Compound	Space group	System	Functional	Remark	Result
clean C54-TiSi$_2$(001)	-	tricarbonyl(cycloheptatriene)molybdenum adsorbed, 1.57 nm² surface unit cell	transition-state theory on rev-vdW-DF2//r²SCAN+rVV10	not checked against measurements; a lower, reacted state exists; includes a rearrangement of the surface; the adsorbed molecule has a nearly broken bond; the slab has a lower form	Arrhenius activation energy of molecular desorption (250 °C) 2.97 eV; log10 of the rate constant of molecular desorption in s⁻¹ (150 °C) -15.3; log10 of the rate constant of molecular desorption in s⁻¹ (250 °C) -8.5; log10 of the rate constant of molecular desorption in s⁻¹ (350 °C) -4.0; log10 of the rate constant of molecular desorption in s⁻¹ (450 °C) -0.7
amorphous InGaZnO4 of low density (5.53 g/cm³)	-	O atom (bonded to 3 In and 1 Ga at 1.78 to 2.43 Å), defect-free, quenched sample 3	LAK on r²SCAN geometries	such values missed their lab check; a learned potential made the glass	quadrupole coupling C_Q of ¹⁷O -3.32 MHz
Ni2ScAl	Fm-3m	r2SCAN structure	DFT (PBEsol)	-	ballistic conductance per area (across the (001) plane) 0.711 ×10¹⁵ S/m²; ballistic conductance per area (across the (110) plane) 0.844 ×10¹⁵ S/m²; ballistic conductance per area (across the (111) plane) 0.929 ×10¹⁵ S/m²
amorphous In-Ga-O with In:Ga = 3:1	-	O atom (bonded to 3 In; 3.42 Å from the defect) at an O vacancy (charge 0; the missing O was bonded to 1 In and 2 Ga; nearest metals Ga at 1.6 Å, Ga at 1.9 Å, In at 2.0 Å, Ga at 3.2 Å and In at 3.2 Å)	HSE06 on r²SCAN geometries	such values missed their lab check; a learned potential made the glass	quadrupole coupling C_Q of ¹⁷O 5.66 MHz
amorphous In-Ga-Zn-O (In:Ga:Zn = 5:1:6)	-	In atom (neighbours O at 2.06, 2.15, 2.18 and 2.32 Å; H at 1.81 Å; nearest metal Zn at 3.10 Å; 1.81 Å from the defect) at an O vacancy holding one H (charge -1; as H on metal; the missing O was bonded to 3 In; nearest metals In at 1.9 Å, In at 2.2 Å, In at 2.4 Å, In at 2.5 Å and Ga at 3.6 Å)	HSE06 ΔSCF on r²SCAN geometries	not checked against measurements; a learned potential made the glass; it may ionize in a larger cell; metals trap two of the electrons, and in HSE06 such forms are almost never as stable as charge +1; includes a lasting rearrangement of the glass; without the cell's charged background, about 0.2 eV higher per unit of positive charge	core-level In 3d binding-energy shift (relative to its element's mean in the defect-free film) 0.23 eV
TiAlN2	I41/amd	interstitial Na, an ordered alloy	r2SCAN meta-GGA	not checked against measurements; a lower, disordered structure isn't counted; it pushes an atom of Al off its site	solution energy (against bulk Na) 9.32 eV
an isolated pair of neutral Mn and Y atoms	-	lowest electronic state found, head-on collision, by centre-of-mass energy	scalar-relativistic Hartree-Fock	not checked against measurements	distance of closest approach (at 3000 eV) 0.4029 Å
hydroxylated monoclinic ZrO2(-111), with 4.5 bridging OH per nm²	-	MoOF4 adsorbed, 1.33 nm² cell	r²SCAN+rVV10	includes a rearrangement of the surface	change in the cell's dipole moment on adsorption (positive if its positive end points outward) -0.63 e Å; zero-point correction to the adsorption energy 0.05 eV; harmonic entropy of adsorption (250 °C, 1 bar) -199 J/(mol K)
substrate-free film with 6 layers of cations cut parallel to (100) from a theta-phase Al$_2$O$_3$ crystal (C2/m)	-	indexed on a 11.8 × 2.9 × 5.6 Å cell, 2×1 cell, with 2 × (O replaced by 2 F) on each face per 33 Å² cell	one-shot HSE06 on r²SCAN+rVV10 orbitals and geometries	this method missed its lab check; the k-mesh can miss a band edge	ionisation energy (from the bulk band edge, mean of both faces) 9.74 eV
α-cristobalite SiO$_2$(101) slab carrying 4.9 NH$_2$ per nm² of surface	-	surface N atom (bonded to 2 H and Si; 0.4 Å below the surface's top heavy atom; one of 4 alike)	HSE06 ΔSCF on r²SCAN+rVV10 geometries	its lab check passed, but had no case like this; one of several forms of this termination; the surface is metastable, as it has a lower form	core-level N 1s binding energy (from the vacuum level, calibrated to one measured line) 403.11 eV
surface reaction N$_2$H$_4$* → NH$_2$NH* + H* on the (111) face of iridium at an initial methylcyclopentadienyl (MeCp) coverage of 1.2 nm⁻²	-	1.61 nm² surface supercell	harmonic transition-state theory on r²SCAN+rVV10//rev-vdW-DF2	the same calculation in rev-vdW-DF2 missed its lab check on clean surfaces' barriers	log10 of the forward rate constant in s⁻¹ (200 °C) 6.2; log10 of the forward rate constant in s⁻¹ (300 °C) 7.2; log10 of the forward rate constant in s⁻¹ (400 °C) 7.9; log10 of the backward rate constant in s⁻¹ (300 °C, per site at unit coverages) 4.6
HI_ad on the Si termination of tetragonal MoSi$_2$(112) already bearing O adatoms at an areal density of 14.5 nm⁻²	-	1.24 nm² surface supercell	rev-vdW-DF2	the surface itself rearranges; the layer has a lower arrangement that the search missed; may include a further rebuilding of the surface	net Bader charge on the adsorbate 0.19 e; work function change on adsorption -0.91 eV; highest harmonic wavenumber of the adsorbate 2090 cm-1
isolated neutral Mg–Hf atom pair	-	lowest electronic state found, head-on collision, vs. center-of-mass energy	scalar-relativistic PBE0	not checked against measurements	distance of closest approach (at 300 eV) 0.755 Å; distance of closest approach (at 1000 eV) 0.536 Å; distance of closest approach (at 3000 eV) 0.3693 Å
aqueous-phase oxidation of In(OH)$_2$(H$_2$O)-AsH$_2$ (a cluster representing InAs) at the In-As bond by the HO$_2$⁻ ion	-	multistep oxidation in 1 M etchant with 3 extra explicit solvent waters	LC-ωPBE-D3(BJ)/SMD//B3LYP-D4	this method missed its lab check; includes the metal's uptake of water; the metal may hold too few waters	Gibbs energy of the reactant complex relative to the separated reactants (25 °C) -37.9 kJ/mol; Gibbs energy of the first transition state relative to the separated reactants (As-O forms and O-O breaks, 25 °C) 92.6 kJ/mol; Gibbs energy of the intermediate relative to the separated reactants (with the bond whole and no new group other than water on the metal after the oxidant has split, 25 °C) -289.8 kJ/mol; Gibbs energy of the second transition state relative to the separated reactants (In-As breaks, 25 °C) -275.5 kJ/mol; Gibbs energy of the product complex relative to the separated reactants (25 °C) -309.8 kJ/mol
Lu-doped rocksalt GaN with 41.7% of the cation sites substituted	-	fully relaxed, single Ga$_{28}$Lu$_{20}$N$_{48}$ SQS	DFT-LDA	the same calculation in HSE06 missed its lab check	computed band gap (counting any defect levels) 1.45 eV
Ag adatom on free-standing 1H-phase MoS$_2$ monolayer with three missing S columns about a single ring	-	at the relaxed adatom position	r²SCAN+rVV10	this method missed its lab check	distance from the sheet's mid-plane 2.10 Å
third TS of H$_2$SO$_4$-promoted hydrolytic Si–N bond scission in aqueous Si(NH$_2$)$_3$-N(SiH$_3$)$_2$ (a molecular model of silicon nitride)	-	3 further explicit waters, etchant at 1 mol/L, its parts already together, associative path; at this point: H transfer	B3LYP-D4/C-PCM	-	Si-N distance (bond to the leaving group) 1.823 Å; magnitude of the imaginary frequency 1047 cm-1
bare monoclinic HfO2(-111)	-	ordered monolayer of the amine C8H19N (R-NH2 → RNH2*, R = octyl), 2.29 molecules per nm², 1 per cell	BEEF-vdW on rev-vdW-DF2 geometries	this kind of calculation missed its lab check; such changes were mostly too negative	change in work function on coating (the step in the vacuum level, with no band bending) -1.50 eV
the aqueous equilibrium [TaO(OH)3(H2O)2] + H3PO4 ⇌ [Ta(HPO4)(OH)3(H2O)2] + H2O	-	ligand, in any protonation state: phosphate	ωB97M-V/SMD//B3LYP-D4 with no outer waters	not checked against measurements, and ωB97M-V/SMD's mean absolute error on binding constants is 8.1 log units	log10 of the equilibrium constant at 25 °C 8.0; standard Gibbs energy of reaction at 25 °C -45.5 kJ/mol
the aqueous cleavage of the Ga-N bond of Ga(OH)2(H2O)-NH2 (a cluster model of GaN) by HBr	-	3 further explicit waters, etchant at 1 mol/L, its parts already together, a path on which the metal first binds the new group	r²SCAN-D4/SMD//B3LYP-D4	this method missed its lab check; the metal has fewer neighbors than in many solids, so may react far more easily than its film; the metal may hold too few waters; ωB97M-V's barriers on metals are below measured ones	Gibbs energy barrier at 25 °C (largest rise from the reactants or any minimum reached first) 36.7 kJ/mol; log10 of the Eyring rate per bond in s⁻¹ (25 °C, 1 mol/L of preassociated etchant) 6.4
the reaction chain-C6* → CCCC* + C2* on Si-terminated Mo3Si(110)	-	chain-C6: a chain of bare carbon atoms	r²SCAN+rVV10//rev-vdW-DF2	not checked against measurements	reaction energy (each species adsorbed separately) 0.02 eV
reaction RuCp(CO)2* → Ru(CO)2* + (Cp)* on Ru(10-15)	-	-	rev-vdW-DF2	-	Ru-C distance in the transition state (breaking bond) 2.61 Å; magnitude of the transition state's imaginary frequency (rigid slab) 79 cm-1; net Bader charge on the adsorbate in the transition state -0.83 e; zero-point correction to the forward barrier 0.02 eV
gaseous RuF(CO)⁺	-	triplet, cation of: carbonylfluororuthenium	ωB97M-V//ωB97X-D3(BJ)	the singlet is spin-contaminated, so the true gap is probably about twice this; a ground state's spin is unsure	electronic energy of the singlet relative to the triplet 0.36 eV
c-CCCH$_2$CCHCHCHCH on IrAl(110) with mixed Al/Ir termination	-	-	RPBE//rev-vdW-DF2	the same calculation in rev-vdW-DF2 missed its lab check	formation energy (against CH4(g) and H2(g)) 12.16 eV
amorphous In-Ga-Zn-O (In:Ga:Zn = 1:3:2)	-	Ga atom (with a share of the trapped electrons; neighbours O at 1.84, 1.89 and 1.91 Å; nearest metal In at 2.70 Å; 1.37 Å from the defect) at an O vacancy holding one H (charge -1; as H on metal; the missing O was bonded to 3 Ga; nearest metals Ga at 1.4 Å, In at 2.1 Å, Zn at 2.4 Å, Ga at 3.3 Å and Ga at 3.4 Å)	LAK ΔSCF on r²SCAN geometries	not checked against measurements; a learned potential made the glass; metals trap two of the electrons, and in HSE06 such forms are almost never as stable as charge +1; without the cell's charged background, about 0.2 eV higher per unit of positive charge	core-level Ga 2p binding-energy shift (relative to its element's mean in the defect-free film) -0.67 eV
α-PbO2-type TiO2 with 2 Mg for Ti and 2 O vacancies in 8 formula units	-	lowest in energy of the arrangements tried, cell shape and volume relaxed, space group P1	r²SCAN+rVV10	not checked against measurements; the α-PbO2-type cell is probably only metastable; the α-PbO2-type cell is partly reconstructed; the α-PbO2-type cell's phonons weren't tested	shortest lattice constant 4.837 Å; middle lattice constant 5.065 Å; longest lattice constant 5.076 Å; volume per formula unit 30.64 Å³; largest displacement from an ideal site 1.05 Å
amorphous In-Ga-Zn-O (In:Ga:Zn = 1:4:1)	-	Zn atom (bonded to 4 O at 1.89 to 2.14 Å), no defects, quench #1	r2SCAN meta-GGA	such values missed their lab check; a learned potential made the glass	quadrupole coupling C_Q of ⁶⁷Zn 19.3 MHz; field-gradient asymmetry η 0.76
gas-phase abstraction Cu(iPr-amd) + OH → Cu(CH3CH(CH3)NC(CH3)NC(CH3)CH3) + H2O	-	iPr-amd: N,N'-diisopropylacetamidinate	PW6B95-D3(BJ)//ωB97X-D3(BJ)	the same calculation in ωB97M-V missed its lab check on transition metals' reaction enthalpies	reaction enthalpy at 298 K -160.6 kJ/mol
β-Si$_3$N$_4$(0001) slab terminated by 6.0 NH$_2$ and 6.0 NH per square nanometer of surface	-	N atom (in Cl4H2NSi2; bonded to 2 H and Si; donating an H bond to N) of the adsorbed product of the step N-Si(SiCl3)Cl2* + NH3 → N-Si(SiCl3)Cl(NH2)* + HCl (earlier: Si2Cl6 binds at N-H and loses Cl as HCl; SiCl3 = trichlorosilyl), adsorbed at an areal density of 0.67/nm²	r²SCAN on r²SCAN+rVV10 geometries	the product may have lower forms	Bader charge of N (ground state) -1.69 e; Bader charge of N (with the core hole, counting its charge) -1.44 e; adsorbate's gain of Bader electrons with the core hole (which overstates the charge transfer) 0.15
the gas-phase ion-pair formation e⁻ + Sc(NH2) → Sc⁺ + NH2⁻ + e⁻	-	-	B2GP-PLYP-D3(BJ)//ωB97X-D3(BJ)	not checked against measurements; spin-contaminated	thermochemical threshold energy at 0 K 9.39 eV
cubic Cu	No. 225	pair of substitutional silicon (replacing copper) and interstitial nitrogen atoms, pair at 1.73 Å in a cell of 108 lattice sites, no bridging host atoms, 5 Cu in the first shell of N	RPBE on rescaled r²SCAN geometries	not checked against measurements	binding energy (positive if they attract) 0.508 eV
gas-phase ion-pair formation e⁻ + Ni(allyl) → Ni⁻ + allyl⁺ + e⁻	-	-	PBE0-D3(BJ)//ωB97X-D3(BJ)	not checked against measurements	thermochemical threshold energy at 0 K 9.02 eV